Calculated properties

formula & symmetry & system & functional & remark & result & experimental value \\
\hline
TiNb2Al9 & Fmmm & - & DFT (r2SCAN) & - & density 4.190 g/cm³; mean distance to the nearest neighbour 2.699 Å; lattice constant a 5.417 Å; lattice constant b 8.584 Å; lattice constant c 16.24 Å; mean distance from Ti to its 12 nearest neighbours 2.815 Å & - \\
monoclinic In$_{5}$P$_{2}$N$_{2}$Sb & Cm & - & DFT (r2SCAN) & - & density 5.789 g/cm³; mean distance to the nearest neighbour 2.356 Å; lattice constant a 13.13 Å; lattice constant b 3.984 Å; lattice constant c 9.929 Å; β of the conventional cell 119.8 ° & - \\
rhombohedral SrCa$_{3}$Zn$_{6}$Ga$_{2}$ & R3m & - & DFT (r2SCAN) & - & density 5.032 g/cm³; mean distance to the nearest neighbour 2.897 Å; lattice constant a 5.547 Å; lattice constant c 27.48 Å; mean distance from the Zn site to its 6 nearest neighbours 2.781 Å & - \\
trigonal TlSnSe$_{3}$ & P$\bar{3}$1m & - & r2SCAN+D3(BJ) & - & density 6.490 g/cm³; mean distance to the nearest neighbour 2.609 Å; lattice constant a 6.893 Å; lattice constant c 6.964 Å; mean distance from the Tl site to its 6 nearest neighbours 2.907 Å & - \\
B7AlN8 & P3m1 & - & DFT (r2SCAN) & - & density 3.463 g/cm³; mean distance to the nearest neighbour 1.573 Å; lattice constant a 2.617 Å; lattice constant c 17.35 Å; mean distance from the B site to its 4 nearest neighbours 1.591 Å & - \\
cubic Sn$_{3}$P$_{4}$ & P$\bar{4}$3m & - & DFT (r2SCAN) & - & density 4.510 g/cm³; mean distance to the nearest neighbour 2.544 Å; lattice constant a 5.612 Å; mean distance from the Sn site to its 4 nearest neighbours 2.544 Å & - \\
orthorhombic V$_{5}$Zn & Cmmm & - & DFT (r2SCAN) & - & density 6.654 g/cm³; mean distance to the nearest neighbour 2.497 Å; lattice constant a 4.321 Å; lattice constant b 12.13 Å; lattice constant c 3.048 Å; mean distance from the Zn site to its 14 nearest neighbours 2.781 Å & - \\
RuBr3 & C2/m & - & r2SCAN+rVV10 & - & density 5.474 g/cm³; mean distance to the nearest neighbour 2.497 Å; lattice constant a 6.313 Å; lattice constant b 10.76 Å; lattice constant c 6.438 Å; β of the conventional cell 109.0 ° & RuBr3 (Pmmn): density = 5.34 g/cm³ (single crystal, X-ray density) \\
BaCu2Te2 & P-3m1 & - & hybrid DFT (HSE06) & - & density 6.243 g/cm³; mean distance to the nearest neighbour 2.832 Å; lattice constant a 4.532 Å; lattice constant c 7.769 Å; mean distance from the Ba site to its 12 nearest neighbours 3.633 Å & - \\
orthorhombic Cd$_{2}$Hg$_{2}$SSe$_{2}$Te & Amm2 & - & DFT (PBEsol) & - & density 6.755 g/cm³; mean distance to the nearest neighbour 2.612 Å; lattice constant a 4.348 Å; lattice constant b 8.719 Å; lattice constant c 12.24 Å; mean distance from the Hg site to its 4 nearest neighbours 2.675 Å & - \\
trigonal InGa$_{3}$PSb$_{3}$ & P3m1 & - & DFT (r2SCAN) & - & density 5.307 g/cm³; mean distance to the nearest neighbour 2.606 Å; lattice constant a 4.282 Å; lattice constant c 14.19 Å; mean distance from the Sb site to its 4 nearest neighbours 2.668 Å & - \\
L12 Ni3Sn & Pm-3m & +3% biaxial strain in the (001) plane & DFT (r2SCAN) & - & density 9.504 g/cm³; mean distance to the nearest neighbour 2.606 Å; shortest distance from Ni to its first shell of neighbours 2.606 Å; longest distance from Ni to its first shell of neighbours 2.686 Å; strain normal to the (001) plane -3.233 % & - \\
cubic Na$_{3}$LiBr$_{4}$ & Pm$\bar{3}$m & - & DFT (PBEsol) & - & density 3.324 g/cm³; mean distance to the nearest neighbour 2.912 Å; lattice constant a 5.825 Å; mean distance from Na to its 6 nearest neighbours 2.912 Å; mean distance from Li to its 6 nearest neighbours 2.912 Å & - \\
MgIn2GeN4 & I-42m & - & DFT (r2SCAN) & - & density 5.832 g/cm³; mean distance to the nearest neighbour 1.978 Å; lattice constant a 4.838 Å; lattice constant c 9.308 Å; mean distance from the In site to its 4 nearest neighbours 2.150 Å & - \\
orthorhombic MgGa$_{2}$S$_{4}$ & Cmcm & - & DFT (r2SCAN) & - & density 3.921 g/cm³; mean distance to the nearest neighbour 2.415 Å; lattice constant a 3.579 Å; lattice constant b 11.79 Å; lattice constant c 11.72 Å; mean distance from the S site to its first shell of neighbours 2.545 Å & - \\
Cu2HgSnS4 & I-4 & - & DFT (PBEsol) & - & density 5.730 g/cm³; mean distance to the nearest neighbour 2.327 Å; lattice constant a 5.493 Å; lattice constant c 11.04 Å; mean distance from the Hg site to its 4 nearest neighbours 2.542 Å & Cu2HgSnS4 (stannite, I-42m): density = 5.646 g/cm³ (300 K, X-ray) \\
orthorhombic Hf$_{2}$TaSn & Cmcm & - & DFT (r2SCAN) & - & density 13.35 g/cm³; mean distance to the nearest neighbour 2.916 Å; lattice constant a 6.542 Å; lattice constant b 10.09 Å; lattice constant c 4.952 Å; mean distance from the Hf site to its 12 nearest neighbours 3.088 Å & - \\
cubic FeGa$_{2}$ & Fm$\bar{3}$m & - & DFT (PBEsol) & not the ground state; doubtful & density 7.350 g/cm³; mean distance to the nearest neighbour 2.429 Å; lattice constant a 5.609 Å; mean distance from the Ga site to its 3 nearest neighbours 2.429 Å & - \\
cubic BAs & F$\bar{4}$3m & uniaxial strain ε = -1.5% along [001] & hybrid DFT (HSE06) & - & density 5.289 g/cm³; mean distance to the nearest neighbour 2.060 Å; shortest distance from As to its first shell of neighbours 2.060 Å; longest distance from As to its first shell of neighbours 2.060 Å; mean transverse strain 0.305 % & unstrained BAs (F-43m): density = 5.22 g/cm³ \\
tetragonal Cr$_{2}$RuIr$_{5}$ & I4/mmm & - & DFT (r2SCAN) & doubtful & density 17.62 g/cm³; mean distance to the nearest neighbour 2.687 Å; lattice constant a 5.383 Å; lattice constant c 7.585 Å; mean distance from Ir to its 12 nearest neighbours 2.688 Å; mean distance from Ru to its 12 nearest neighbours 2.688 Å & - \\
Sr3Sc4O9 & R-3m & - & hybrid DFT (HSE06) & - & density 4.428 g/cm³; mean distance to the nearest neighbour 2.149 Å; lattice constant a 5.675 Å; lattice constant c 23.66 Å; mean distance from Sr to its 9 nearest neighbours 2.831 Å & - \\
monoclinic HfTi$_{2}$O$_{6}$ & C2 & - & DFT (r2SCAN) & - & density 5.408 g/cm³; mean distance to the nearest neighbour 1.931 Å; lattice constant a 5.867 Å; lattice constant b 8.486 Å; lattice constant c 5.306 Å; β of the conventional cell 120.6 ° & - \\
Ta2Ni2Sn & Cmmm & - & DFT (r2SCAN) & - & density 12.88 g/cm³; mean distance to the nearest neighbour 2.515 Å; lattice constant a 4.132 Å; lattice constant b 12.69 Å; lattice constant c 2.941 Å; mean distance from the Ta site to its 6 nearest neighbours 2.644 Å & - \\
tetragonal Cs$_{2}$K$_{2}$Mg$_{4}$Sb$_{3}$As & I4mm & - & hybrid DFT (HSE06) & - & density 3.618 g/cm³; mean distance to the nearest neighbour 3.106 Å; lattice constant a 6.805 Å; lattice constant c 17.48 Å; mean distance from Sb to its 4 nearest neighbours 2.920 Å; mean distance from As to its 4 nearest neighbours 2.757 Å & - \\
rhombohedral YNaSTe & R3m & - & DFT (r2SCAN) & - & density 4.046 g/cm³; mean distance to the nearest neighbour 2.947 Å; lattice constant a 4.147 Å; lattice constant c 22.45 Å; mean distance from the Na site to its 7 nearest neighbours 3.222 Å & - \\
trigonal PdAuCoSn$_{2}$ & P3m1 & - & DFT (r2SCAN) & - & density 11.03 g/cm³; mean distance to the nearest neighbour 2.649 Å; lattice constant a 4.349 Å; lattice constant c 5.512 Å; mean distance from the Co site to its 11 nearest neighbours 2.781 Å & - \\
Zr4In2CO & P-3m1 & - & DFT (r2SCAN) & - & density 7.231 g/cm³; mean distance to the nearest neighbour 2.498 Å; lattice constant a 3.323 Å; lattice constant c 14.95 Å; mean distance from the Zr site to its 3 nearest neighbours 2.298 Å & - \\
BaPbMo2O8 & I-4 & - & DFT (r2SCAN) & - & density 5.801 g/cm³; mean distance to the nearest neighbour 1.925 Å; lattice constant a 5.542 Å; lattice constant c 12.39 Å; mean distance from Pb to its 8 nearest neighbours 2.668 Å; mean distance from Ba to its 8 nearest neighbours 2.729 Å & - \\
trigonal In$_{5}$AlN$_{4}$As$_{2}$ & P3m1 & - & DFT (r2SCAN) & - & density 6.098 g/cm³; mean distance to the nearest neighbour 2.225 Å; lattice constant a 3.670 Å; lattice constant c 18.84 Å; mean distance from the In site to its first shell of neighbours 2.199 Å & - \\
ZrAuZn & Amm2 & - & DFT (r2SCAN) & - & density 11.07 g/cm³; mean distance to the nearest neighbour 2.739 Å; mean distance from Au to its 11 nearest neighbours 2.898 Å & - \\
tetragonal Cu$_{2}$SnSiAs$_{4}$ & I$\bar{4}$2m & - & DFT (r2SCAN) & - & density 5.428 g/cm³; mean distance to the nearest neighbour 2.402 Å; lattice constant a 5.467 Å; lattice constant c 11.74 Å; mean distance from Cu to its 4 nearest neighbours 2.374 Å & - \\
cubic CaZrF$_{6}$ & Fm$\bar{3}$m & - & hybrid DFT (HSE06) & - & density 2.609 g/cm³; mean distance to the nearest neighbour 2.041 Å; lattice constant a 8.547 Å; mean distance from the Zr site to its 6 nearest neighbours 2.010 Å & a = 8.468 Å (ordered ReO3 type, cubic, 298 K) \\